{"compound": "Nb7CrBa8O28", "space_group": "Cm", "method": "DFT-r2SCAN", "compression modulus [GPa]": 50}
{"compound": "GaCoZr", "space_group": "P-62m", "method": "r2SCAN+rVV10", "compression modulus [GPa]": 149}
{"compound": "Fe10LuSi2", "space_group": "Immm", "method": "DFT-r2SCAN", "compression modulus [GPa]": 143}
{"compound": "β-chromium orthophosphate", "method": "r2SCAN+U+rVV10", "compression modulus [GPa]": 138}